{"formula": "amorphous InGaZnO4", "case": "O atom (bonded to 1 In, 1 Ga and 1 Zn; 2.72 Å from the defect) at an O vacancy holding one H (charge +1; as H on metal; the missing O was bonded to 1 In, 1 Ga and 1 Zn; nearest metals Ga at 2.0 Å, In at 2.3 Å, Zn at 2.5 Å, Ga at 2.8 Å and Ga at 3.2 Å)", "xc": "r²SCAN", "remark": "such values missed their lab check; a learned potential made the glass", "¹⁷O quadrupole coupling constant (C_Q) [MHz]": 6.21, "quadrupolar asymmetry": 0.35}